Computed values

| Crystal | Space group | Case | Theory | min ω_opt(Γ) (r2SCAN, < 0 if imaginary) [cm⁻¹] | Highest zone-centre mode frequency from r²SCAN, neglecting LO–TO splitting [cm⁻¹] | Lowest cell-doubling phonon frequency (r2SCAN, negative if imaginary) [cm⁻¹] | Largest imaginary phonon frequency (r2SCAN, given as negative, 0 if none) [cm⁻¹] | ω_max (r2SCAN) [cm⁻¹] | r2SCAN phonon frequency averaged over all modes [cm⁻¹] |
|---|---|---|---|---|---|---|---|---|---|
| Mg3Mn5O4(BO3)4 | P1, No. 1 | element: O | harmonic phonons (r²SCAN, with PBEsol+U's Born charges) | 95 | 1410 | 57 | 0 | 1442 | 487 |
| AgZn7 | Fm-3m | - | r²SCAN, harmonic | 83 | 200 | 60 | 0 | 200 | 118 |
| Nb2CuSi2 | P4/mbm, No. 127 | element: Cu | r²SCAN, harmonic | 18 | 505 | 71 | 0 | 505 | 231 |
| LuNbC2 | R-3m, No. 166 | - | r²SCAN, harmonic | 136 | 679 | 82 | 0 | 679 | 351 |
| CuCd2GaSe4 | I-42m | - | r²SCAN, harmonic | 50 | 229 | 37 | 0 | 245 | 136 |
| BaZnF4 | Cmc21 | - | r²SCAN+rVV10, harmonic | 58 | 499 | 29 | 0 | 514 | 221 |
| HgBeTe2 | I-42d, No. 122 | - | r²SCAN, harmonic | 33 | 445 | 27 | 0 | 445 | 173 |
| ScCo2B2 | I4/mmm, No. 139 | - | r²SCAN, harmonic | 229 | 595 | 145 | 0 | 601 | 356 |